Within DFT-r2SCAN, N on O's site next to Ta on Hf's site in monoclinic HfO2 (P21/c) (in its lowest form at each charge) (remark: not checked against measurements) is found to have a relaxation volume (charge 0) of -1.9 Å³, a slope of the formation energy with tensile biaxial strain in the (001) plane (charge 0) of 58 meV/% and a slope of the formation energy with tensile strain under uniaxial stress along [100] (charge 0) of 11 meV/%. A Ga atom (bonded to 4 O; 3.12 Å from the defect) at an O vacancy (charge 0; the missing O was bonded to 2 Ga and 1 Zn; nearest metals Zn at 1.6 Å, Ga at 1.7 Å, Ga at 2.4 Å, Ga at 3.1 Å and Ga at 3.2 Å) in amorphous Ga-Zn oxide (Ga:Zn = 2:1) was studied in HSE06 on r2SCAN geometries (remark: such values missed their lab check; a learned potential made the glass), where its quadrupole coupling C_Q of ⁷¹Ga equals 18.1 MHz. TiN(100) with Ta in place of one N atom 4.3 Å below the surface (optimized geometry has Ta off its nominal site) was studied in rev-vdW-DF2, where its height of Ta above the clean surface's top atoms equals -4.69 Å, its displacement of Ta from the lattice site equals 0.97 Å, its distance from Ta to the nearest N equals 2.19 Å, its distance from Ta to the nearest Ti equals 2.26 Å, its Bader charge of Ta equals 0.05 e and its largest displacement of a host atom equals 0.61 Å. inward diffusion of N at the Al/Ni-terminated NiAl(110) surface (the most weakly bound atom of an adsorbed layer of 5.7 N atoms/nm² (4 per cell), with the others left on the surface, from its most stable site up to 2.15 Å deep to that 2.15 to 4.3 Å deep) was studied in r2SCAN+rVV10 on rescaled rev-vdW-DF2 geometries (remark: not checked against measurements), where its overall barrier (without zero-point energy) equals 0.08 eV. Within harmonic transition-state theory on RPBE//rev-vdW-DF2, the reaction CCHCHCHCO* → CHCHCHC* + CO* on Pt(111) is found to have a log10 of the forward rate constant in s⁻¹ (200 °C) of 10.8, a log10 of the forward rate constant in s⁻¹ (300 °C) of 11.4, a log10 of the forward rate constant in s⁻¹ (400 °C) of 11.8 and a log10 of the backward rate constant in s⁻¹ (300 °C, per site at unit coverages) of 4.9. Within DFT-r2SCAN, Nb impurity in ruthenium monosilicide (No. 221) (chemical potentials bounded by the elemental phases or spontaneous vacancy formation, competing compounds not considered) (remark: not checked against measurements; this route is in doubt) is found to have an equilibrium activation energy of diffusion as an interstitial, from its most stable site (Ru-rich) of 9.02 eV and an equilibrium activation energy of diffusion as an interstitial, from its most stable site (Si-rich) of 9.29 eV. a shorted capacitor of wurtzite Al0.67Sc0.33N (0001) between Pt(111) electrodes (8 cation planes thick, ordered alloy with zigzag chains of the rarer cation, fcc Pt strained to fit the film, abrupt single-domain model, polarized from bottom to top, with one added N atom in the layer of cation plane 6 from the bottom, one per 55 Å², neutral cell) was studied in r2SCAN+rVV10 (remark: not checked against measurements), where its formation energy of the added N (relative to N2 at 0 K, uncorrected) equals 3.07 eV, its number of electrons that the defect gives the bottom electrode's own atoms (Bader) equals -0.01, its number of electrons that the defect gives the top electrode's own atoms (Bader) equals -0.05 and its Bader charge of the added N equals -1.18 e. Within DFT-PBEsol, an atomic C adsorbate on the (111)-oriented surface of iridium (No. 225) (C in a mid-terrace hcp site on unreconstructed vicinal (332), coordinated to 3 terrace Ir, close-packed B-type steps (triangular microfacet), terrace width 12.5 Å, one C per 8.1 Å of step) (remark: converged only to about 0.04 eV) is found to have a change in the work function from the clean surface's of 0.00 eV. Within DFT (LDA), polar orthorhombic (Pca2_1) HfO2, Sr on 3.12% of cation sites, compensating O vacancies on 1.56% of O sites, uncompensated O vacancies on 3.12% of O sites (no applied stress, one SQS realization with cell contents Hf31SrO61) (remark: not checked against measurements) is found to have a mean static permittivity (at fixed strain) of 21.7, a mean optical permittivity of 5.53, a static permittivity along the long axis a (at fixed strain) of 19.4, a static permittivity along b (at fixed strain) of 23.1 and a static permittivity along the polar axis c (at fixed strain) of 22.5. the isolated neutral La–Pb diatomic system (state: lowest found, energy reference: free atoms) was studied in scalar-relativistic ωB97M-V (remark: not checked against measurements), where its interaction energy (0.4 Å apart) equals 9612.2 eV, its interaction energy (0.45 Å apart) equals 6766.6 eV, its interaction energy (0.5 Å apart) equals 4916.5 eV, its interaction energy (0.6 Å apart) equals 2709.8 eV, its interaction energy (0.7 Å apart) equals 1572.3 eV and its interaction energy (0.8 Å apart) equals 962.0 eV. Within B3LYP-D4/C-PCM, the intermediate in the aqueous cleavage of the Si-Si bond of SiF3-SiH2PH2 (a cluster model of phosphorus-doped silicon) by HF (3 further explicit waters, etchant at 1 mol/L, associative path; at this point: adduct) is found to have a Si-Si distance (bond to the leaving group) of 2.366 Å, a Si-O distance (new bond) of 2.025 Å and an angle between the new bond and the bond to the leaving group of 178 degrees. Within DFT-r2SCAN, an O atom (bonded to 2 In and 1 Ga; 2.31 Å from the defect) at an O vacancy holding one H (charge -1; as H on metal; the missing O was bonded to 1 In, 2 Ga and 1 Zn; nearest metals Ga at 1.6 Å, Ga at 1.8 Å, Zn at 2.5 Å, In at 2.8 Å and Ga at 3.3 Å) in In-Ga-Zn oxide (amorphous, 2:3:1 metal atomic ratio) (remark: such values missed their lab check; a learned potential made the glass; metals trap two of the electrons, and in HSE06 such forms are almost never as stable as charge +1) is found to have a quadrupole coupling C_Q of ¹⁷O of 5.48 MHz and a field-gradient asymmetry η of 0.32. Within RPBE//rev-vdW-DF2, the elementary step SiH2Cl2* → SiHCl2* + H* on the Si termination of TaSi2(10-12) at 6.5 nm⁻² I precoverage (periodic surface cell of 1.53 square nanometres) (remark: not checked against measurements; the surface itself rearranges; an adsorbed state may be short-lived; it may split as it lands; the layer rearranges into a higher form than its reference, and a lower one may exist; the search may have missed a lower arrangement of the layer) is found to have a reaction energy (each species adsorbed separately) of 1.62 eV. the reaction MoO2I2 + CH3CH(CH3)OH → MoO2(CH3CH(CH3)O)I + HI in the gas phase was studied in ωB97X-D3(BJ), where its reaction entropy at 298 K and 1 bar equals -26.8 J/(mol K) and its zero-point contribution to the reaction enthalpy equals -12.4 kJ/mol. One He atom in amorphous Ta3N5 (at one cell's lowest site, centred 2.37 Å from the nearest atom of the undisturbed glass, closest contact He to N 2.45 Å) was studied in rev-vdW-DF2 on r2SCAN+rVV10 geometries (remark: not checked against measurements; a learned potential made the glass), where its solution energy (from the free gas, negative if bound) equals 0.26 eV. The band of the Si-O stretch of O bonded to Hf and Si (mixed with the Hf-O stretch of O bonded to Hf and Si; motion of the slab's own bonds; one mode per cell) at the reacting site before the step O-H* + O-HfBr3* → (O)2HfBr2* + HBr (earlier: HfBr4 binds at O-H and loses Br as HBr) on amorphous SiO2 with 4.1 OH/nm² (slab model with a cell area of 1.5 nm²) was studied in DFT-PBEsol (remark: not checked against measurements; one small patch, and a learned potential made the glass; rough, from few k-points), where its infrared intensity (per cell, summed over both in-plane directions) equals 470 km/mol. An Al atom (bonded to 4 O at 1.72 to 1.77 Å; 2.0 Å from the defect's centre; 1.1 Å into the amorphous Al2O3 from the interface) at an O vacancy (charge +2; 0.5 Å into the amorphous Al2O3 from the interface) in a stack of bilayer of a-ZrO2 on top of a-Al2O3 was studied in r2SCAN ΔSCF on HSE06 geometries (remark: atoms' shifts narrowly missed their lab check; one small model of the interface; includes a wider rearrangement of the stack; the frozen core made Al's shifts 12% off in test molecules), where its core-level Al 2p binding-energy shift (relative to the mean line inside the amorphous Al2O3 without the defect) equals -0.01 eV. the entrance-channel complex of the protolysis AlH(CH3)2(g) + CH3C(O)OH(g) → Al(CH3C(O)O)(CH3)2(g) + H2(g) (multiplicity: singlet) was studied in PW6B95-D3(BJ)//ωB97X-D3(BJ) (remark: not checked against measurements), where its enthalpy at 298 K relative to the separated reactants equals -113.1 kJ/mol. A neutral As atom on C's site in H-covered diamond(001)-2×1 (1.01 nm² simulation cell) was studied in r2SCAN+rVV10 (remark: this method missed its lab check; a carrier lies partly on the slab's underside; its electronic state is in doubt; may include the trapping of the dopant's carrier), where its segregation energy from the ninth atomic layer to the third atomic layer (between the dimer rows) (negative if favourable) equals -2.26 eV, its segregation energy from the ninth atomic layer to the third atomic layer (under a dimer row) (negative if favourable) equals 0.25 eV, its segregation energy from the ninth atomic layer to the fourth atomic layer (between the dimer rows) (negative if favourable) equals -1.29 eV, its segregation energy from the ninth atomic layer to the fourth atomic layer (under a dimer row) (negative if favourable) equals 0.69 eV and its segregation energy from the ninth atomic layer to the sixth atomic layer (negative if favourable) equals -0.05 eV. The complex formed by an O vacancy defect and a Ga-on-Hf substitution in HZO (No. 7) (O site, CN = 2 Hf + 1 Zr, ⟨d⟩ = 2.11 Å, M = 1 μB (q = +2) and 0 μB (q = +1)) was studied in DFT-HSE06, where its mass-weighted displacement ΔQ between the charge states (+2/+1) equals 3.38 amu^½ Å and its largest displacement of an atom between the charge states (+2/+1) equals 0.27 Å. Within DFT-HSE06, the complex formed by a Ti-on-Mg substitution and a Sc-on-Mg substitution in magnesium oxide (charge +1, spin 1, about C2v symmetry, nucleus: O with 1 Sc at 2.10 Å and 5 Mg at 2.13 to 2.14 Å, 3.6 Å from the atom with the most spin, mean of 2 alike) is found to have an isotropic ¹⁷O hyperfine coupling a of 0.08 MHz, an axial ¹⁷O hyperfine coupling b (A∥ = a + 2b) of -0.31 MHz, a quadrupole coupling eQVzz/h of ¹⁷O of 0.43 MHz, a field-gradient asymmetry η of 0.20, a net spin on the atom (in its Voronoi cell) of 0.003 electrons and a net p spin on the atom (in its PAW sphere) of -0.001 electrons. Ag at an interstitial site in Al2SbAs (No. 115) (chemically ordered alloy, growth conditions giving the lowest formation energy, Δμ(Ag) = 0 eV with respect to elemental Ag) was studied in r2SCAN+rVV10 with HSE06 band edges + a hydrogenic model with r2SCAN's band mass (remark: a lower state may be missing; not checked against measurements), where its formation energy with Fermi level at valence band top (charge 0) equals 1.88 eV. Mn-for-Ti substitution at the (131) twin interface in TiSi2 with the C54 structure (boundary solute density of one atom per 0.73 nm², a, b and c assigned from shortest to longest axis) was studied in DFT-r2SCAN (remark: not checked against measurements), where its Rice-Wang change in the work of separation per solute atom (negative if embrittling) (solute at its most stable site on either fracture surface) equals -0.71 eV, its change in the work of separation per area (solute at its most stable site on either fracture surface) equals -0.16 J/m² and its free-surface segregation energy from a substitutional site in bulk TiSi2 (negative if bound) (solute at its most stable site on either fracture surface) equals -1.01 eV. The complex formed by a Ge-on-La substitution and a F-on-O substitution in hexagonal lanthanum oxide (charge state 0, at the O site coordinated by 4 La at 2.37–2.45 Å) was studied in DFT-r2SCAN (remark: such values missed their lab check), where its initial-state O 1s binding-energy shift from the perfect crystal (mean over 2 atoms 2.5 Å from the defect's centre) equals 0.53 eV, its initial-state O 1s binding-energy shift from the perfect crystal (mean over 2 atoms 3.0 Å from the defect's centre) equals -0.26 eV, its initial-state O 1s binding-energy shift from the perfect crystal (one atom 3.3 Å from the defect's centre) equals -0.27 eV, its initial-state O 1s binding-energy shift from the perfect crystal (one atom 3.6 Å from the defect's centre) equals 0.58 eV, its initial-state O 1s binding-energy shift from the perfect crystal (mean over 2 atoms 3.9 Å from the defect's centre) equals 0.03 eV and its initial-state O 1s binding-energy shift from the perfect crystal (one atom 4.0 Å from the defect's centre, the lower in value of 2 sorts there) equals -0.01 eV.